Simulation summary

## hydroxylated w-ZnO(0001) with a bridging OH coverage of 5.6 nm⁻², N atom (bonded to 2 C and Si, and to Zn of the surface; one of 2 alike) of intact adsorbed SiMe2(NMe2)2, at a coverage of 0.92/nm²
PBEsol ΔSCF on r2SCAN+rVV10 geometries results
remark: not checked against measurements; the slab has an unscreened polarization field; a bond of the surface opens
N 1s core-electron binding energy shift (ΔCEBE) from N with 2 C and one Si as bonded neighbors in an isolated Me2Si(NMe2)2 molecule: -1.37 eV